At the PBEsol level, Cd1 S1 Se5 Zn5 (Pm) (lattice parameters set to MgZn5SSe5 values) (remark: doubtful) shows a mean electronic dielectric constant ε∞ of 7.286 and an isotropically averaged refractive index n(λ → ∞) of 2.699. At the optB88-vdW level, Ga2 Se1 Te1 (P4mm) (remark: without LO-TO splitting) shows a highest Γ-point phonon frequency of 189 cm-1. At the PET-OMAD-S (machine-learned potential) level, Hg1 I3 Sb1 Zn2 (Pm) shows a heat of formation of -0.39 eV atom⁻¹. According to r²SCAN, Al3 In5 N4 Sb4 (R3m) has a mean atomic volume of 21.5 Å3/atom. According to DD-r2SCANH, Al5 As1 Sb4 (Imm2) (0.5 GPa) has a calculated electronic band gap of 1.63 eV. According to PBEsol, Ba2 Cd1 O3 (Immm) has a mean atomic volume of 17.8 Å3/atom. At the r²SCAN level, P4 Si1 Tl2 Zn1 (I-42m) shows a calculated electronic band gap of 0.80 eV. At the r2SCAN+rVV10 level, H1 I2 Tl1 (C2/c) shows a lowest q = 0 optical phonon frequency ν_opt (minus sign if imaginary) of -30.57 cm-1.